formula & space group & case & method & remark & result \\
\hline
carbon & - & Moᵢ diffusion, diamond-cubic, neutral charge state & r2SCAN & At the highest saddle the closed shell isn't the lowest electronic state & migration barrier (in all three dimensions) 4.21 eV \\
Ti₂ZnN MAX phase & - & Zn vacancy (v(Zn)) diffusion, path: the easiest & r2SCAN on a learned potential's paths & - & migration barrier 0.40 eV \\
tin dioxide & P4₂/mnm, No. 136 & Siᵢ diffusion, rutile, 4+ charge state & r2SCAN & In r2SCAN a form with the displaced host atom further from the guest, or the host further rearranged, lies up to 0.2 eV below the lowest compact form & migration barrier (along [0 0 1]) 0.24 eV; upper bound on the migration barrier (in all three dimensions) 2.68 eV \\
Al2O3 & C2/m & V migration by the interstitial mechanism, θ-phase, charge +2, unpaired electrons: 3 & HSE06 & r2SCAN's barrier changed by +0.36 eV from the smaller supercell to the larger, so it may not be converged in the cell's size; By the program's test, r2SCAN's top is a crossing of two electronic states, and not a smooth saddle & migration barrier (along [0 1 0]) 0.84 eV \\
silica & - & migration of the S(O)–v(O) pair, α-quartz, neutral charge state & r2SCAN & At the highest saddle the closed shell isn't the lowest electronic state; this method missed its lab check & migration barrier (along [0 0 1]) 5.04 eV \\
gallium oxide & C2/m, No. 12 & Auᵢ diffusion, β-phase, 1+ charge state & r2SCAN & - & migration barrier (along [0 1 0]) 0.70 eV; upper bound on the migration barrier (within the (2 0 -1) plane) 2.18 eV; upper bound on the migration barrier (in all three dimensions) 2.60 eV \\
zinc sulfide & - & Moᵢ diffusion, zinc-blende, 3+ charge state, unpaired electrons: 3 & RPA+ on r2SCAN's orbitals & this method missed its lab check & migration barrier (in all three dimensions) 1.52 eV \\
Cu2O & Pn-3m & Sn migration by the interstitial mechanism, cuprite, charge 0 & r2SCAN & The lowest form's or the saddle's largest moves, in the smaller cell and then in HSE06, add up to over 0.8 Å, so HSE06's value is less sure & migration barrier (in all three dimensions) 0.84 eV \\
silver thiophosphate & P4̄3n, No. 218 & Ag vacancy (v(Ag)) diffusion, ion charge: 1, path: the easiest & HSE06 on a learned potential's paths & - & migration barrier 0.14 eV \\
silicon carbide & - & Tiᵢ diffusion, 4H, 2+ charge state, unpaired electrons: 2 & RPA+ on r2SCAN's orbitals & this method missed its lab check & migration barrier (within the (0 0 1) plane) 3.26 eV \\
zirconium silicate & I4₁/amd, No. 141 & Brᵢ diffusion, zircon-type, 1- charge state & r2SCAN & In r2SCAN a form with the displaced host atom further from the guest, or the host further rearranged, lies up to 1.1 eV below the lowest compact form & migration barrier (along [0 0 1]) 0.12 eV; upper bound on the migration barrier (in all three dimensions) 1.18 eV \\
zinc blende beryllium sulfide & - & S vacancy (v(S)) diffusion, ion charge: -2, path: the easiest & HSE06 on a learned potential's paths & - & migration barrier 2.50 eV \\
ZnTe & - & Fe migration by the interstitial mechanism, zinc-blende, charge 0, unpaired electrons: 2 & RPA+ on r2SCAN's orbitals & The search reached its limit of time before it had tried every likely hop, so a lower path is likelier than usual; By HSE06's final energies the form with 4 unpaired electrons is 0.06 eV lower, but its own barrier failed a test; this method missed its lab check & migration barrier (in all three dimensions) 0.51 eV \\
yttrium oxide & - & migration of the F(O)–v(O) pair, bixbyite, 1+ charge state & r2SCAN & this method missed its lab check & migration barrier (in all three dimensions) 2.02 eV \\
titanium dioxide & - & Niᵢ diffusion, anatase, 2+ charge state, unpaired electrons: 2 & r2SCAN & this method missed its lab check & migration barrier (in all three dimensions) 0.65 eV \\
cadmium telluride & - & migration of the Cl(Te)–v(Te) pair, 3+ charge state & RPA+ on HSE06's orbitals & The guest and the vacancy have formal charges of one sign, so they may repel, and be kept together only by the definition; The lowest form's or the saddle's largest moves, in the smaller cell and then in HSE06, add up to over 0.8 Å, so HSE06's value is less sure; this method missed its lab check & migration barrier (in all three dimensions) 1.13 eV \\
germanium & - & Asᵢ diffusion, 1+ charge state & HSE06 & - & migration barrier (in all three dimensions) 0.19 eV \\
gallium phosphide & - & Snᵢ diffusion, 2+ charge state & HSE06 & - & migration barrier (in all three dimensions) 1.35 eV \\
MgO & - & Ni migration by the interstitial mechanism, rock-salt, charge +2, unpaired electrons: 2 & r2SCAN & this method missed its lab check & migration barrier (in all three dimensions) 0.32 eV \\
boron nitride & - & Feᵢ diffusion, hexagonal, neutral charge state, unpaired electrons: 2 & HSE06 & this method missed its lab check & migration barrier (within the (0 0 1) plane) 0.77 eV \\
LiTaO3 & R3c & C migration by the vacancy mechanism, rhombohedral, on O's site, paired with a vacancy of O, charge 0 & r2SCAN & The lowest form's or the saddle's largest moves, in the smaller cell and then in HSE06, add up to over 0.8 Å, so HSE06's value is less sure & migration barrier (within the (0 0 1) plane) 2.11 eV; top of the highest hop in which the guest moves 2.01 eV; upper bound on the migration barrier (in all three dimensions) 2.22 eV \\
zinc selenide & - & migration of the Li(Zn)–v(Zn) pair, 3- charge state & r2SCAN & The guest and the vacancy have formal charges of one sign, so they may repel, and be kept together only by the definition & migration barrier (in all three dimensions) 1.19 eV; top of the highest hop in which the guest moves 0.49 eV \\
germanium dioxide & - & Liᵢ diffusion, α-quartz, 1+ charge state & RPA+ on HSE06's orbitals & this method missed its lab check & migration barrier (along [0 0 1]) 0.19 eV \\
disilicon dinitride oxide & - & Bᵢ diffusion, orthorhombic, 1- charge state & r2SCAN & this method missed its lab check & migration barrier (within the (0 0 1) plane) 3.39 eV \\
hafnium oxide & - & Mnᵢ diffusion, polar orthorhombic, neutral charge state, unpaired electrons: 1 & RPA+ on HSE06's orbitals & If the spin changes on the way, to 3 unpaired electrons, the barrier in r2SCAN could be as low as 1.61 eV; If the spin changes on the way, to 3 unpaired electrons, the barrier in HSE06 could be as low as 1.47 eV; this method missed its lab check & migration barrier (along [0 0 1]) 2.48 eV \\
lanthanum oxide & P3̄m1, No. 164 & Geᵢ diffusion, hexagonal, 4+ charge state & HSE06 & The lowest form's or the saddle's largest moves, in the smaller cell and then in HSE06, add up to over 0.8 Å, so HSE06's value is less sure & migration barrier (within the (0 0 1) plane) 1.47 eV \\
yttrium fluoride & - & F vacancy (v(F)) diffusion, orthorhombic, 1+ charge state & CCSD(T) embedded in RPA+ & not checked against measurements & migration barrier (one hop, over the shortest distance, 2.51 Å) 0.12 eV \\
aluminum arsenide & - & Pᵢ diffusion, 1+ charge state & r2SCAN & - & migration barrier (in all three dimensions) 0.68 eV \\
zirconia & P2₁/c, No. 14 & Ruᵢ diffusion, monoclinic, 4+ charge state, unpaired electrons: 2 & r2SCAN & - & migration barrier (along [1 0 1]) 2.93 eV; upper bound on the migration barrier (in all three dimensions) 3.06 eV \\
GaN & P63mc & Cl migration by the interstitial mechanism, wurtzite, charge -1 & HSE06 & - & migration barrier (within the (0 0 1) plane) 1.11 eV \\
CaF2 & Fm-3m & Pd migration by the interstitial mechanism, fluorite-type, charge 0 & r2SCAN & - & migration barrier (in all three dimensions) 0.77 eV \\
boron arsenide & - & Mnᵢ diffusion, zinc-blende, 1+ charge state, unpaired electrons: 4 & RPA+ on HSE06's orbitals & this method missed its lab check & migration barrier (in all three dimensions) 1.56 eV \\